Computed values

HSE06 gives a single F atom adsorbed on a free-standing 2H-WSe2 monolayer at +2% biaxial strain (remark: such values missed their lab check) a (+1/0) defect level above the top of the valence band of 0.35 eV, a (+1/0) defect level below the bottom of the conduction band of 1.44 eV, an ε(+1/0) vs. vacuum of -5.21 eV, a (0/−1) defect level above the top of the valence band of 0.81 eV, a (0/−1) defect level below the bottom of the conduction band of 0.98 eV and an ε(0/-1) vs. vacuum of -4.75 eV.